Simulation summary

Crystal  Symmetry  Functional  Bulk modulus B [GPa]
Th$_{2}$BaS$_{5}$  P2$_{1}$/c  r2SCAN+rVV10  71
CoGe$_{2}$  Fm$\bar{3}$m  r2SCAN  140
Pr$_{2}$GeAs  Cmcm  r2SCAN  71
Zr6PtSb2  P-62m  r2SCAN  125
Ga$_{2}$ZnGeN$_{4}$  Pmn2$_{1}$  r2SCAN  192
PdNa$_{2}$H$_{2}$  I4/mmm  r2SCAN+rVV10  32
CuPdSr  Imma  r2SCAN  75
Pr3Pd7As4  C2/m  r2SCAN  120